Calculated properties

Q: What does binary-encounter-Bethe (BEB) theory on G0W0 levels//ωB97X-D3(BJ) give for gaseous ReO2H (name: hydridodioxorhenium) (remark: not checked against measurements; a ground state's spin is unsure)?
A: The peak total electron-impact ionisation cross-section is 8.30 Å² and the electron impact energy at maximum σ<sub>ion</sub> is 86 eV.

Q: What does binary-encounter-Bethe (BEB) theory on G0W0 levels//ωB97X-D3(BJ) give for gaseous CH3CCl3 (name: 1,1,1-trichloroethane) (remark: this method missed its lab check)?
A: The peak total electron-impact ionisation cross-section is 15.0 Å².

Q: What does binary-encounter-Bethe (BEB) theory on Hartree-Fock orbitals with an ωB97M-V threshold give for gaseous CdCl (name: cadmium monochloride) (remark: this method missed its lab check)?
A: The peak total electron-impact ionisation cross-section is 7.74 Å².

Task: estimate the binary-encounter-Bethe (BEB) theory on G0W0 levels//ωB97X-D3(BJ) result for gaseous IrO2I (name: iododioxoiridium) (remark: not checked against measurements).
Answer: peak total electron-impact ionisation cross-section 13.0 Å² and electron impact energy at maximum σ<sub>ion</sub> 75 eV

Q: What does binary-encounter-Bethe (BEB) theory on G0W0 levels//ωB97X-D3(BJ) give for gaseous SnEt4 (name: tetraethyltin) (remark: this method missed its lab check)?
A: The peak total electron-impact ionisation cross-section is 29.4 Å².

Q: What does binary-encounter-Bethe (BEB) theory on G0W0 levels//ωB97X-D3(BJ) give for gaseous ZrF4(OMe2) (name: (dimethyl ether)tetrafluorozirconium) (remark: not checked against measurements)?
A: The peak total electron-impact ionisation cross-section is 15.8 Å² and the electron impact energy at maximum σ<sub>ion</sub> is 100 eV.

Task: estimate the binary-encounter-Bethe (BEB) theory on Hartree-Fock orbitals with an ωB97M-V threshold result for gaseous BMe2(iPr) (name: isopropyldimethylborane) (remark: this method missed its lab check).
Answer: peak total electron-impact ionisation cross-section 16.0 Å²

Q: What does binary-encounter-Bethe (BEB) theory on G0W0 levels//ωB97X-D3(BJ) give for gaseous Si(nBu)Cl2 (name: butyldichlorosilicon) (remark: this method missed its lab check)?
A: The peak total electron-impact ionisation cross-section is 21.7 Å².

Task: estimate the binary-encounter-Bethe (BEB) theory on G0W0 levels//ωB97X-D3(BJ) result for gaseous GeH2(tBu) (name: (tert-butyl)dihydridogermanium) (remark: this method missed its lab check).
Answer: peak total electron-impact ionisation cross-section 16.5 Å²

Task: estimate the binary-encounter-Bethe (BEB) theory on G0W0 levels//ωB97X-D3(BJ) result for gaseous MoMe(CO)3 (name: tricarbonyl(methyl)molybdenum) (remark: not checked against measurements).
Answer: peak total electron-impact ionisation cross-section 18.5 Å² and electron impact energy at maximum σ<sub>ion</sub> 80 eV

Q: What does binary-encounter-Bethe (BEB) theory on G0W0 levels//ωB97X-D3(BJ) give for gaseous SbS2 (name: antimony disulfide) (remark: this method missed its lab check)?
A: The peak total electron-impact ionisation cross-section is 13.0 Å².

Task: estimate the binary-encounter-Bethe (BEB) theory on G0W0 levels//ωB97X-D3(BJ) result for gaseous FeOCl2 (name: dichlorooxoiron) (remark: not checked against measurements).
Answer: peak total electron-impact ionisation cross-section 11.1 Å² and electron impact energy at maximum σ<sub>ion</sub> 83 eV

Task: estimate the binary-encounter-Bethe (BEB) theory on Hartree-Fock orbitals with an ωB97M-V threshold result for gaseous WCl5(OSiMe3) (name: pentachloro(trimethylsiloxo)tungsten) (remark: not checked against measurements).
Answer: peak total electron-impact ionisation cross-section 31.4 Å² and electron impact energy at maximum σ<sub>ion</sub> 74 eV

Q: What does binary-encounter-Bethe (BEB) theory on G0W0 levels//ωB97X-D3(BJ) give for gaseous Nb(NtBu)F (name: (tert-butylimido)fluoroniobium) (remark: not checked against measurements)?
A: The peak total electron-impact ionisation cross-section is 20.9 Å² and the electron impact energy at maximum σ<sub>ion</sub> is 74 eV.

Task: estimate the binary-encounter-Bethe (BEB) theory on G0W0 levels//ωB97X-D3(BJ) result for gaseous TaCl4(SMe) (name: tetrachloro(methanethiolato)tantalum) (remark: not checked against measurements).
Answer: peak total electron-impact ionisation cross-section 25.1 Å² and electron impact energy at maximum σ<sub>ion</sub> 68 eV

Q: What does binary-encounter-Bethe (BEB) theory on G0W0 levels//ωB97X-D3(BJ) give for gaseous Sn(allyl)Me3 (name: (allyl)trimethyltin) (remark: this method missed its lab check)?
A: The peak total electron-impact ionisation cross-section is 22.5 Å².

Q: What does binary-encounter-Bethe (BEB) theory on G0W0 levels//ωB97X-D3(BJ) give for gaseous SiH2(py) (name: dihydrido(pyridine)silicon) (remark: this method missed its lab check)?
A: The peak total electron-impact ionisation cross-section is 18.3 Å².

Task: estimate the binary-encounter-Bethe (BEB) theory on G0W0 levels//ωB97X-D3(BJ) result for gaseous HfCl3(OH) (name: trichloro(hydroxo)hafnium) (remark: not checked against measurements).
Answer: peak total electron-impact ionisation cross-section 15.9 Å² and electron impact energy at maximum σ<sub>ion</sub> 72 eV

Task: estimate the binary-encounter-Bethe (BEB) theory on G0W0 levels//ωB97X-D3(BJ) result for gaseous ZrPhCl3 (name: trichloro(phenyl)zirconium) (remark: not checked against measurements).
Answer: peak total electron-impact ionisation cross-section 28.3 Å² and electron impact energy at maximum σ<sub>ion</sub> 70 eV

Task: estimate the binary-encounter-Bethe (BEB) theory on G0W0 levels//ωB97X-D3(BJ) result for gaseous Zr(OiPr)2 (name: diisopropoxozirconium) (remark: not checked against measurements; a ground state's spin is unsure; spin-contaminated).
Answer: peak total electron-impact ionisation cross-section 27.3 Å² and electron impact energy at maximum σ<sub>ion</sub> 72 eV

Q: What does binary-encounter-Bethe (BEB) theory on Hartree-Fock orbitals with an ωB97M-V threshold give for gaseous SiBr4 (name: silicon tetrabromide) (remark: this method missed its lab check)?
A: The peak total electron-impact ionisation cross-section is 17.8 Å².

Task: estimate the binary-encounter-Bethe (BEB) theory on G0W0 levels//ωB97X-D3(BJ) result for gaseous PtCl2(CO)2 (name: dicarbonyldichloroplatinum) (remark: not checked against measurements).
Answer: peak total electron-impact ionisation cross-section 18.6 Å² and electron impact energy at maximum σ<sub>ion</sub> 78 eV

Q: What does binary-encounter-Bethe (BEB) theory on G0W0 levels//ωB97X-D3(BJ) give for gaseous Mn(CF3)(CO)4 (name: tetracarbonyl(trifluoromethyl)manganese) (remark: not checked against measurements)?
A: The peak total electron-impact ionisation cross-section is 20.6 Å² and the electron impact energy at maximum σ<sub>ion</sub> is 104 eV.

Task: estimate the binary-encounter-Bethe (BEB) theory on G0W0 levels//ωB97X-D3(BJ) result for gaseous SF2 (name: sulfur difluoride) (remark: this method missed its lab check).
Answer: peak total electron-impact ionisation cross-section 5.46 Å²